First-principles data

When CdHgZnS3 (P3m1) is calculated with Stillinger-Weber (force field), the elastic constant C44 is 29.32 GPa, the Poisson's ratio (Voigt–Reuss–Hill average) is 0.311, the vL (polycrystal) is 4.650 km/s, the polycrystalline transverse sound velocity is 2.437 km/s and the θD from the mean sound velocity is 284.9 K.
We ran PET-OMat-S (machine-learned potential) on Ag5Zn4 (I4/mmm) and found that its elastic constant C44 is 25.11 GPa, its Poisson's ratio (Voigt–Reuss–Hill average) is 0.379, its vL (polycrystal) is 3.473 km/s, its polycrystalline transverse sound velocity is 1.531 km/s and its θD from the mean sound velocity is 201.9 K.